{"compound": "LaPtAs", "space_group": "P63/mmc", "method": "DFT-r2SCAN", "density of states within about 0.4 eV of the Fermi energy [states/eV per atom]": 0.310}
{"compound": "TaCu₂", "space_group": "P6/mmm", "system": "(112̄0) surface, 6.3 Å film", "method": "rev-vdW-DF2", "density of states within about 0.2 eV of the Fermi energy [states/eV per atom]": 0.924}
{"compound": "MoVS₂Se₂", "space_group": "P6̄m2", "system": "point defect Mo_Se⁰, 24-atom cell", "method": "r2SCAN+rVV10", "remark": "doubtful: the result may have an error that comes from the set-up or the analysis", "avg. 1NN radial relaxation around the defect (+ outward, − inward) [Å]": -0.165}
{"compound": "Ti6CuTe2", "space_group": "P-62m", "method": "DFT (LDA)", "density of states within about 0.4 eV of the Fermi energy [states/eV per atom]": 0.945}